r2SCAN predicts that PaCr2LiO8 (space group No. 119) has an AFM–PM transition temperature T_N of 18 K, a mean-field ordering temperature of 23 K, a Curie–Weiss θ of -12 K, a magnon bandwidth W of 7.6 meV, a maximum magnon velocity v_max of 3.1 km/s and a lowest magnon propagation speed of 2.1 km/s.
r2SCAN+U gives Fe2Ca3Ge3O12 garnet an AFM–PM transition temperature T_N of 11 K, a mean-field ordering temperature of 21 K, a Curie–Weiss θ of -43 K, a magnon bandwidth W of 2.9 meV and a maximum magnon velocity v_max of 1.2 km/s. Experimentally, it has a Néel temperature of 11.5 K (garnet).